First-principles data

## amorphous Si3N4 with 4.3 NH2 and 4.3 NH per 100 Å² of surface, reaction C5H9O2* + H2 → tBuCOOH + H* at a full inhibitor layer of pivalic acid (bound by tBuCOOH + NH2* → C5H9O2* + NH3; 3.4 per nm²), 1.16 nm² cell, gas at 10 Pa
transition-state theory on HSE06-D3(BJ)//r2SCAN+rVV10 results
remark: r2SCAN+rVV10 missed its lab check on layers' densities and losses; its edge-sharing tetrahedra may be unusually reactive; one patch of a glass that a learned potential made; the slab has a lower form
Ea for desorption of the gaseous product (Arrhenius, 250 °C): 0.88 eV
log10(k_des/s⁻¹) of the gaseous product at 250 °C: 8.7